intermetallic Ta3Nb4Au2 (C2/m) was studied in r²SCAN, where its electrons per atom (filled shells, Ta 5d) equals 4.0, its band centre from the Fermi level (filled shells, Ta 5d) equals -2.02 eV, its electrons per atom (filled shells, Nb 4d) equals 4.3, its band centre from the Fermi level (filled shells, Nb 4d) equals -1.99 eV, its electrons per atom (filled shells, Au 5d) equals 9.4 and its band centre from the Fermi level (filled shells, Au 5d) equals -5.62 eV.

Ca2MgO3 (P-3m1) was studied in r²SCAN, where its electrons per atom (filled shells, O 2p) equals 5.4 and its band centre from the valence band top (filled shells, O 2p) equals -1.32 eV.

Within r²SCAN, intermetallic YSc3 (Imm2) is found to have an electrons per atom (filled shells, Y 4d) of 2.3, a band centre from the Fermi level (filled shells, Y 4d) of -1.11 eV, an electrons per atom (filled shells, Sc 3d) of 1.8 and a band centre from the Fermi level (filled shells, Sc 3d) of -0.89 eV.

intermetallic LaNiCuZn2 (Imm2) was studied in r²SCAN, where its electrons per atom (filled shells, Cu 3d) equals 9.8, its band centre from the Fermi level (filled shells, Cu 3d) equals -3.08 eV, its electrons per atom (filled shells, Zn 3d) equals 10 and its band centre from the Fermi level (filled shells, Zn 3d) equals -7.47 eV.